DFT results

According to PET-MAD-S 1.6 (machine-learned potential), AgCuHgI4 in P222 (+2% biaxial strain in the (001) plane, other dimensions held) has a strain energy per atom of 3.510 meV atom⁻¹ and a half-trace of the in-plane stress tensor (compression negative) of 0.756 GPa.

According to bond-order (force field), Cd$_3$SeTe$_2$ in Imm2 (-1.5% equibiaxial strain in (010)) has a strain energy per atom of 3.306 meV atom⁻¹ and a half-trace of the in-plane stress tensor (compression negative) of -1.132 GPa.

According to SevenNet-l3i5 (machine-learned potential), WNi in P4/mmm (+2.4% [100]/[001] shear strain) has a strain energy per atom of 3.576 meV atom⁻¹ and a shear stress σ$_s$ of 3.603 GPa.

At the PET-OMat-S (machine-learned potential) level, NbFePb$_2$O$_6$ in P4/mmm (+1.5% equibiaxial strain in (100)) shows a strain energy per atom of 5.267 meV atom⁻¹ and a half-trace of the in-plane stress tensor (compression negative) of 4.078 GPa.